Calculated properties

With PET-OMat-S (machine-learned potential), we obtain for AuAgZn2In2 (space group P3m1, no. 156) (remark: without LO-TO splitting) a highest-frequency Γ mode without LO–TO splitting of 146 cm-1.

With PET-MAD-S 1.6 (machine-learned potential), we obtain for Mg2AgF5 (space group Cmcm) (remark: without LO-TO splitting) a highest-frequency Γ mode without LO–TO splitting of 539 cm-1.

With r²SCAN+rVV10, we obtain for CdI2-type MgI2 (remark: without LO-TO splitting) a highest-frequency Γ mode without LO–TO splitting of 263 cm-1.

With DFT-PBEsol, we obtain for In3TiSn2N2 (space group P3m1, no. 156) (remark: without LO-TO splitting) a highest-frequency Γ mode without LO–TO splitting of 556 cm-1.

Calculations on RhFeBi2O8 (space group Cmmm, no. 65) with SevenNet-l3i5 (machine-learned potential) (remark: without LO-TO splitting) yield a highest-frequency Γ mode without LO–TO splitting of 598 cm-1.

Calculations on NiPbCl6 (space group R-3, no. 148) with DFT-PBEsol (remark: without LO-TO splitting) yield a highest-frequency Γ mode without LO–TO splitting of 333 cm-1.

With GFN1-xTB (tight binding), we obtain for Pb4ZnSe4Te (space group P3m1) (remark: without LO-TO splitting) a highest-frequency Γ mode without LO–TO splitting of 210 cm-1.

With DFT (r2SCAN), we obtain for RbMg4PAs2 (space group P4/mmm, no. 123) (remark: without LO-TO splitting) a highest-frequency Γ mode without LO–TO splitting of 327 cm-1.